PBE+D3(BJ) predicts that GaAl$_2$P$_2$As (space group Imm2, orthorhombic) (remark: doubtful: it includes the strain energy of another functional's geometry) has a heat of formation of -0.47 eV/atom.